Crystal, Method, Remark, Result
rhombohedral AlF3(01-12)/chalcopyrite CuBS2(101), r2SCAN+rVV10 with HSE06 band edges, -, valence band offset E_v(AlF3) − E_v(CuBS2) -6.98 eV; conduction band offset E_c(AlF3) − E_c(CuBS2) 1.03 eV
monoclinic Zn3Mo2O9(001)/orthorhombic GeSe(100), r2SCAN+rVV10 with HSE06 band edges, -, valence band offset E_v(Zn3Mo2O9) − E_v(GeSe) -2.42 eV; conduction band offset E_c(Zn3Mo2O9) − E_c(GeSe) 0.657 eV
P-3m1 CaMg2As2(10-11) on Pnma SnS(100), r2SCAN+rVV10 with HSE06 band edges, -, valence band offset E_v(CaMg2As2) − E_v(SnS) 0.292 eV; conduction band offset E_c(CaMg2As2) − E_c(SnS) 0.905 eV
monoclinic HfZrO4(001) [ferroelectric hafnia (100)]/HfO2(010) (Pbca), r2SCAN+rVV10 with HSE06 band edges, -, valence band offset E_v(HfZrO4) − E_v(HfO2) 0.285 eV; conduction band offset E_c(HfZrO4) − E_c(HfO2) -0.00469 eV
M'-GdTaO4(001)/cubic GaP(110), r2SCAN+rVV10 with HSE06 band edges, 4f levels left out, valence band offset E_v(GdTaO4) − E_v(GaP) -3.36 eV; conduction band offset E_c(GdTaO4) − E_c(GaP) 0.0300 eV
ferroelectric orthorhombic HfO2(210)/trigonal MgBe2N2(0001), r2SCAN+rVV10 with HSE06 band edges, -, valence band offset E_v(HfO2) − E_v(MgBe2N2) -2.33 eV; conduction band offset E_c(HfO2) − E_c(MgBe2N2) -1.71 eV
rhombohedral RbNdS2(0001)/rhombohedral Al2O3(0001), r2SCAN+rVV10 with HSE06 band edges, 4f levels left out, valence band offset E_v(RbNdS2) − E_v(Al2O3) 2.66 eV; conduction band offset E_c(RbNdS2) − E_c(Al2O3) -2.46 eV
orthorhombic CaZrO3(100)/cubic PbTe(110), r2SCAN+rVV10 with HSE06 band edges, -, valence band offset E_v(CaZrO3) − E_v(PbTe) -3.26 eV; conduction band offset E_c(CaZrO3) − E_c(PbTe) 1.98 eV
antifluorite K2Te(110)/cubic Ge(110), r2SCAN+rVV10 with HSE06 band edges, -, valence band offset E_v(K2Te) − E_v(Ge) -1.94 eV; conduction band offset E_c(K2Te) − E_c(Ge) 0.166 eV
cubic ScPtSb(100)/cubic Ge(100), r2SCAN+rVV10 with HSE06 band edges, -, valence band offset E_v(ScPtSb) − E_v(Ge) 0.117 eV; conduction band offset E_c(ScPtSb) − E_c(Ge) 0.223 eV
"cubic CaF2(111)/cubic ZnSe(111)A, coincidence cell 2", r2SCAN+rVV10 with HSE06 band edges, -, valence band offset E_v(CaF2) − E_v(ZnSe) -4.77 eV; conduction band offset E_c(CaF2) − E_c(ZnSe) 2.38 eV
tetragonal InGaSb2(100) [zincblende (110)]/zircon-type HfSiO4(101), r2SCAN+rVV10 with HSE06 band edges, -, valence band offset E_v(InGaSb2) − E_v(HfSiO4) 3.59 eV; conduction band offset E_c(InGaSb2) − E_c(HfSiO4) -3.59 eV